GeSi2N4 [R3m] (at 16 GPa) was studied in GFN1-xTB (tight binding) (remark: doubtful), where its hole mass (harmonic mean over directions) equals 3.064 m_e.

HfNbW2Mo2 [Imm2] was studied in DFT-PBEsol, where its volume equals 17 Å³/atom.